Computed values

With r2SCAN+rVV10, we obtain for the etch step (*Si)2SiF2 + H2O(g) → (*Si)SiF2(OH) + *SiH (H2O breaking the Si-Si back bond; once the site has reacted with 1 HF) on Si(111) with one H bonded to every outermost Si atom (1.15 nm² cell) a Si-O distance at the transition state (a bond that the reaction forms) of 1.77 Å, a Si-H distance at the transition state (a bond that the reaction forms) of 1.85 Å, a O-H distance at the transition state (a bond that the reaction breaks) of 1.17 Å, a Si-Si distance at the transition state (a bond that the reaction breaks) of 3.03 Å and a lower bound on the transition state's imaginary frequency of 959 cm-1.
With r2SCAN+rVV10, we obtain for the reaction SiMe3Cl → SiMe3* + Cl* (dissociative adsorption) on bare (-111) surface of monoclinic HfO2 (1.31 nm² cell) a Si-O distance at the transition state (a bond that the reaction forms) of 2.21 Å, a Cl-Hf distance at the transition state (a bond that the reaction forms) of 2.78 Å, a Si-Cl distance at the transition state (a bond that the reaction breaks) of 2.25 Å and a lower bound on the transition state's imaginary frequency of 107 cm-1.